Computed values

Crystal & Symmetry & Functional & Remark & Result \\
\hline
Fe3Pd4 & R3 & HSE06 hybrid DFT & - & mean density of states in a window of roughly ±0.2 eV centred on E$_{F}$ 0.372 states/eV per atom; spin polarisation in the vicinity of the Fermi level -42.65 %; largest atomic spin magnetic moment 3.484 μB \\
In$_{2}$Se$_{3}$S$_{2}$ & No. 8 & PBEsol+D3 & doubtful & hole effective mass m$_{h}$* harmonically averaged over directions 0.957 m0 \\
Ir$_{5}$Zn$_{3}$ & No. 65 & MACE-MPA-0 (machine-learned potential) & without LO-TO splitting & highest optical phonon frequency at Γ 191 1/cm \\
LiYbAu2P2 & P-3m1 & BEEF-vdW & doubtful: differences from other cells or methods may come from unequal k-meshes, smearings or other settings; 4f levels left out & calculated energy band gap 0.00 eV \\